Simulation summary

| Crystal | Symmetry | System | Method | Remark | Quadrupole coupling constant e²qQ/h of ⁷⁵As [MHz] | Voronoi spin population of the atom [electrons] |
|---|---|---|---|---|---|---|
| zinc-blende GaAs | F-43m | Hf substituting for Ga, charge 0, spin 1/2, about D2 symmetry, nucleus: As with 4 Ga at 2.45 to 2.46 Å, 6.2 Å from the atom with the most spin, mean of 4 alike | r2SCAN on HSE06 geometries | another electronic state than HSE06's | -2.84 | 0.000 |
| wurtzite GaN | P63mc | As on N's site next to Mg on Ga's site, charge 0, spin 1/2, about C3v symmetry, nucleus: As with 3 Ga at 2.28 to 2.29 Å and 1 Mg at 2.52 Å, part of the defect and with the most spin | r2SCAN on HSE06 geometries | - | 193 | 0.478 |